Crystal & Space group & Method & Real dielectric function ε$_1$(633 nm) & Imaginary permittivity ε″ at 633 nm \\
\hline
tetragonal CrRh$_2$Ir$_5$ & I4/mmm & r2SCAN & -21 & 42 \\
orthorhombic Ca$_3$Ag$_2$Al$_9$ & Immm & r2SCAN & -6.1 & 28 \\
tetragonal Ba$_2$Pd$_4$AgSn$_3$ & P$\bar{4}$m2 & r2SCAN & -7.0 & 9.5 \\
La2Rh3ZnSi4 & P-4m2 & r2SCAN & -2.6 & 12 \\
tetragonal TbTiGe & I4/mmm & r2SCAN & 6.9 & 19 \\
Sr2NiPdN & P4/mmm & r2SCAN & 6.0 & 14 \\
monoclinic Ca$_2$N$_2$F & C2/c & r2SCAN & 2.2 & 0.21 \\
tetragonal Ca$_3$Zn$_2$Ga & P4/mmm & r2SCAN & -4.9 & 9.1 \\
rhombohedral RbCd$_4$As$_2$P & R$\bar{3}$m & r²SCAN+rVV10 & 9.3 & 7.1 \\
rhombohedral BaScF$_6$ & R$\bar{3}$m & r2SCAN & 1.4 & 0.10 \\
trigonal YSc$_2$As$_3$ & P$\bar{3}$m1 & r2SCAN & 8.6 & 13 \\
rhombohedral Sc$_2$Pt$_3$Al & R$\bar{3}$m & r2SCAN & 2.8 & 15 \\